Formula & Space group & Method & Bulk modulus [GPa] \\
\hline
Ti8BaO16 & P-1, triclinic & r²SCAN+U & 129 \\
B2 WMo & Pm-3m & DFT (r2SCAN) & 298 \\
TaRhBaO6 & P312, trigonal & DFT (r2SCAN) & 95 \\
SnCs2Ge3O9 & P6_3/m, hexagonal & DFT (r2SCAN) & 73 \\